Simulation summary

We ran rev-vdW-DF2 on the reaction NiCp(NO)* → Ni(cyclo[CCHCHCHCH])(NO)* + H* on Al/Ni-terminated NiAl(110) precovered with 10.7 H per nm² (0.94 nm² cell) (remark: this method missed its lab check on clean surfaces' barriers; the barrier may be too high, as the path starts above the reactants' lowest state; the layer rearranges into a higher form than its reference, and a lower one may exist) and found that its apparent activation barrier, referenced to the gas-phase reactant is 0.31 eV and its transition-state destabilization relative to the clean surface, both energies referenced to the gas (positive = less stable) is 0.87 eV. We ran HSE06+D3(BJ)//r²SCAN+rVV10 on a single Cr adatom on bare AlN(10-10) (remark: the same calculation in r2SCAN+rVV10 missed its lab check on metal adatoms) and found that its adatom adsorption energy E_ads (gas-phase atom as zero, negative if bound) is -2.001 eV.